Simulation summary

r2SCAN meta-GGA gives Pa2O4Se [R-3m] an electron mass (in the ab plane) of 9.0 m_e and an electron mass (along c) of 2.7 m_e. r2SCAN meta-GGA gives Eu3O6Tc [R-3, rhombohedral] a plasma frequency of 0.32 eV, a rms Fermi velocity of 0.22 ×10⁵ m/s, a resistivity times mean free path of 118 ×10⁻¹⁶ Ω m², a lowest plasma frequency of 0.32 eV, a highest plasma frequency of 0.33 eV and a resistivity times mean free path along best axis of 116 ×10⁻¹⁶ Ω m². HSE06 hybrid DFT gives C3H10Cl2N2Pd [Pbcm, orthorhombic] a calculated band gap of 3.28 eV. HSE06 hybrid DFT predicts that ytterbium oxyselenide [P-3m1, trigonal] has a sizes of the largest moments within atomic spheres (Yb) of 0.98 μB. In the lab, Yb2O2Se (P-3m1) shows an ordered moment of 1.6 μB (for Yb, 1.5 K). r2SCAN meta-GGA predicts that BCo2IrSc [P4/mmm, tetragonal] has an interband ε2 (3 eV) of 16 and an interband ε2 (5 eV) of 9.0. GW (G₀W₀@r2SCAN) gives MoO7TeZn2 [P21, monoclinic] a calculated band gap of 5.78 eV. r2SCAN+rVV10 predicts that PSb2Y3 [P-3m1, trigonal] (remark: metallic, and in good metals electrons carry most of the heat) has a bulk over shear modulus of 1.59, a longitudinal sound speed of 4.94 km/s, a transverse sound speed of 2.89 km/s, a mean sound speed of 3.20 km/s, a Debye temperature of 318 K and a minimum lattice thermal conductivity of 0.66 W/(m K). r2SCAN+rVV10 predicts that BSe3Te3Y8 [R-3m, rhombohedral] has an electrons per atom (filled shells, Te 5p) of 4.5, a band centre from the Fermi level (filled shells, Te 5p) of -4.12 eV, an electrons per atom (filled shells, Se 4p) of 4.6 and a band centre from the Fermi level (filled shells, Se 4p) of -5.06 eV. r2SCAN+rVV10 predicts that Ba2BrO2SSb [P21/m, monoclinic] has an energy above hull of 11 meV/atom, a cohesive energy of 4.80 eV/atom, a density of 4.99 g/cm³ and a formation energy with spin-orbit coupling of -2.296 eV/atom. r2SCAN meta-GGA predicts that Ge2Sb2TaZr [P4mm, tetragonal] has a quadrupole coupling size (Ta) of 1345 MHz, a highest NQR line (Ta) of 288 MHz, a field gradient Vzz (Ge) of -15.3 ×10²¹ V/m², a field gradient's asymmetry (Ge) of 0.03, a quadrupole coupling size (Ge) of 72.4 MHz and a highest NQR line (Ge) of 12.1 MHz. r2SCAN+rVV10 shifted to the HSE06 gap gives YIn4Br7 [C2/m] a refractive index at long wavelengths of 2.23, an electronic permittivity of 4.99, a refractive index at 589 nm of 2.40, a birefringence at long wavelengths of 0.128, a birefringence at 589 nm of 0.218 and a Abbe number of 8.6. r2SCAN meta-GGA gives GeO6SrTe [P312, trigonal] an electron effective mass of 0.49 electron masses. r2SCAN meta-GGA predicts that V4FeRu [P4/mmm] has a unscreened plasma energy of free electrons of 4.27 eV, a least unscreened plasma energy over polarisations of 3.60 eV, a lowest plasmon of 11.15 eV, a sunlight absorbed by an opaque piece of 38 %, a daylight through a 10 nm film of 12 % and a width of hyperbolic range of 0.00 eV. HSE06 hybrid DFT gives ordered FeTe0.75Se0.25 [Imm2, orthorhombic] a calculated band gap of 0.82 eV. r2SCAN+U gives La4Mn5Si4O22 [C2/m] a largest spin moment within a sphere of 4.23 μB. r2SCAN meta-GGA gives F5PuSr [C2/c, monoclinic] an electron mass (along a) of 5.5 m_e.